Within r²SCAN, Ti4Ni4In2SbAs (I-4) is found to have a cell volume per atom of 17 Å³ per atom.
Within r²SCAN, tetragonal YScRuAg (P4mm) is found to have a DOS within ~0.2 eV of E_F of 0.552 states/eV per atom, an average Fermi velocity of 4.770 10⁵ m/s, a direction-averaged Drude plasma frequency of 4.774 eV, an intraband plasma frequency ω_p (E ∥ ab) of 4.108 eV, a Drude plasma energy ħω_p along the c axis of 5.884 eV and an orientationally averaged ρλ figure of merit of 13.04 10⁻¹⁶ Ω m².
Sc4ZrC4 (I4/m) was studied in PBEsol, where its DOS within ~0.2 eV of E_F equals 0.668 states/eV per atom, its G_H equals 79.88 GPa, its Young's modulus (Voigt–Reuss–Hill average) equals 200.0 GPa, its elastic stiffness constant C11 equals 238.0 GPa, its elastic stiffness constant C12 equals 73.93 GPa and its elastic stiffness constant C13 equals 73.70 GPa.
Within AM05, tetragonal Ba2HFCl2 (P-4m2) is found to have an average high-frequency dielectric constant of 3.315, an isotropically averaged refractive index n(λ → ∞) of 1.821 and an optical anisotropy Δn (n_e − n_o) of -0.005.
In3BAs3Sb (Pmm2) was studied in HSE06 (remark: without LO-TO splitting), where its highest-frequency Γ mode without LO–TO splitting equals 560 cm⁻¹.
YSc3Al4Si4 (Cm) was studied in r2SCAN-L, where its DOS within ~0.4 eV of E_F equals 0.325 states/eV per atom.
cubic LiTiRuAs (F-43m) was studied in PET-OMat-S+D3(BJ) (machine-learned potential), where its lowest Γ-point phonon frequency excluding acoustic modes (imaginary reported as negative) equals 206.7 cm⁻¹.
tetragonal BaZrN2 (P4/nmm) was studied in PET-MAD-S 1.6 (machine-learned potential), where its lowest Γ-point phonon frequency excluding acoustic modes (imaginary reported as negative) equals 80.62 cm⁻¹.
monoclinic lanthanum orthoantimonate (C2/c) was studied in PBEsol, where its G_H equals 62.84 GPa, its Young's modulus (Voigt–Reuss–Hill average) equals 162.8 GPa, its ν (Hill average) equals 0.295, its speed of sound (longitudinal, polycrystalline) equals 5.765 km/s and its speed of sound (shear waves, polycrystal) equals 3.107 km/s.
Within r²SCAN, Na2LiAg2AuC6 (C2) is found to have a static dielectric constant of 5.
Within LDA, trigonal KInMo2O8 (P-3m1) is found to have a computed band gap E_g of 4.1 eV.
tetragonal InGa2AlSb4 (P-42m) was studied in SevenNet-l3i5 (machine-learned potential), where its G_H equals 16.65 GPa, its Young's modulus (Voigt–Reuss–Hill average) equals 43.05 GPa, its elastic stiffness constant C11 equals 50.76 GPa, its elastic stiffness constant C12 equals 25.86 GPa, its elastic stiffness constant C13 equals 26.76 GPa and its elastic stiffness constant C33 equals 51.58 GPa.